DFT results

With DD-PBE0 on HSE06 geometries, we obtain for the (Mn_{Ga}–Sc_{Ga}) defect complex in α-gallium(III) nitride (charge -1, spin 5/2, about Cs symmetry, nucleus: Ga with 4 N at 1.90 to 1.96 Å, 3.18 Å from the atom with the most spin, mean of 2 alike) a nuclear quadrupole coupling constant (NQCC) of gallium-69 of -12.9 MHz and a Voronoi spin population of the atom of 0.011 electrons.

With hybrid DFT (HSE06), we obtain for S on O's site next to a vacancy of O in β-Ga2O3 (space group C2/m) (charge +1, spin 1/2, on the O site with 3 Ga at a mean 1.91 Å and the O site with 3 Ga at a mean 1.91 Å, about C1 symmetry, nucleus: Ga with 5 O at 1.90 to 2.05 Å, 3.43 Å from the atom with the most spin) (remark: this charge is never the stable one) a nuclear quadrupole coupling constant (NQCC) of gallium-69 of 27.6 MHz, an asymmetry parameter η of 0.50, a Voronoi spin population of the atom of 0.106 electrons, a s-orbital spin population in the atom's PAW sphere of 0.011 electrons, a p-orbital spin population in the atom's PAW sphere of 0.015 electrons and a d contribution to the site's PAW-sphere spin magnetisation of 0.007 electrons.